DFT results

NiPdGe₂ (Pmn2₁) by r2SCAN+rVV10 (remark: doubtful: it includes the strain energy of another functional's geometry) => energy of mixing from NiGe and PdGe in the Pnma structure 46.00 meV/atom